Computed values

Mo₉Ge (P2₁/c) was studied in r2SCAN, where its formation energy per atom equals -0.01 eV per atom. Within r2SCAN, Al₃O₅ (C2/m) is found to have a formation energy per atom of -3.00 eV per atom. Within r2SCAN, CdK₃CsAsP (R3m) is found to have a formation energy per atom of -0.50 eV per atom. Within r2SCAN, B28C3 (P1) is found to have a formation energy per atom of 0.00 eV per atom. Within r2SCAN, ScMnN₂ (Pmmn) is found to have a formation energy per atom of -1.33 eV per atom. NbZr₅C₅ (C2/m) was studied in r2SCAN, where its formation energy per atom equals -0.87 eV per atom. TaHf₂MnN₅ (P1) was studied in r2SCAN, where its formation energy per atom equals -1.44 eV per atom. WZr (R3̄m) was studied in r2SCAN, where its formation energy per atom equals -0.07 eV per atom. Within r²SCAN+U, CrFeLa₂O₆ (P2₁/c) is found to have a formation energy per atom of -3.02 eV per atom. Within r2SCAN, Cu2NbO3 (P1) is found to have a formation energy per atom of -1.78 eV per atom. Within r2SCAN, Ti7B3 (P21/m) is found to have a formation energy per atom of -0.52 eV per atom. GeNb₂O₇ (P1) was studied in r²SCAN+rVV10, where its formation energy per atom equals -2.56 eV per atom. ZrCu₄O₄ (R3̄m) was studied in r2SCAN, where its formation energy per atom equals -1.30 eV per atom. Fe₄SrSi₂P₂ (P4/nmm) was studied in r2SCAN, where its formation energy per atom equals -0.54 eV per atom. Within r2SCAN, MoFeNaO₅ (C2/c) is found to have a formation energy per atom of -1.97 eV per atom. Li4SeO5 (I4/m) was studied in r2SCAN, where its formation energy per atom equals -1.65 eV per atom.